3C-SiC in F-43m, vacancy of Si, 3C polytype, charge +1, spin 1/2, about C2v symmetry, nucleus: C with 4 Si at 1.89 to 1.90 Å, 5.43 Å from the atom with the most spin, mean of 4 alike; HSE06 (remark: a lower, rearranged state exists; the state is in doubt; may be spin-contaminated); ¹³C hyperfine tensor eigenvalue with the smallest absolute value: -7.32 MHz; intermediate-magnitude principal value of the ¹³C hyperfine tensor: -7.83 MHz; largest-magnitude principal value of the ¹³C hyperfine tensor: -12.0 MHz; part of the ¹³C hyperfine constant a_iso due to core-electron spin polarization: 1.04 MHz